Calculated properties

TASK run on oxygen vacancy near the HfO2/Ge(001) interface, 0.4 Å into the amorphous HfO2 from interface 1, the upper (001) face of Ge against HfO2 (remark: one site in one model; one charge is only metastable; includes a wider rearrangement of the stack; the same calculation in HSE06 missed its lab check) finished: thermodynamic charge-state transition energy (0/-1) from the top of the germanium valence band = 1.05 eV